DFT (r2SCAN) run on tetragonal Nb6Mo3PtIn2 (space group P42/mmc) finished: formation energy per atom = -0.10 eV/atom
DFT (r2SCAN) run on orthorhombic TbRe4Ge2 (space group Cmmm) finished: formation energy per atom = -0.33 eV/atom
DFT (r2SCAN) run on rhombohedral NiPtO3 (space group R3c) finished: formation energy per atom = -0.83 eV/atom
hybrid DFT (HSE06) run on Cu2Zn2SiS2Cl2 (space group I-4m2) finished: formation energy per atom = -0.61 eV/atom